| crystal | symmetry | theory | K0 [GPa] |
|---|---|---|---|
| Pt2Mg2Ba | I4/mmm | r2SCAN | 70 |
| C13H9NO4 | P-1 | r2SCAN+rVV10 | 16 |
| GaVHf | I4/mmm | r2SCAN | 131 |
| platinum digermanide | P21/c | r2SCAN | 123 |
| Na5H29I2O24 | P-1 | r2SCAN+rVV10 | 24 |
| ZnPt4La | Cmmm | r2SCAN | 169 |
| CeB2C | R-3m | r2SCAN | 156 |
| La4Ir2Au | R-3m | r2SCAN+rVV10 | 38 |